| Crystal | Symmetry | System | Method | Computed energy gap [eV] |
|---|---|---|---|---|
| SrY2F8 | C2/m, monoclinic | -1.5% uniaxial deformation along [001], cell otherwise fixed | HSE | 9.45 |
| Rb2Li2TeSe | Imma | - | HSE | 3.06 |
| Ba4Zr3O10 | I4/mmm, tetragonal | - | vdW-DF-C09 | 3.08 |
| SrPbHf2S5O | Imm2, orthorhombic | - | GGA-PBEsol | 0.65 |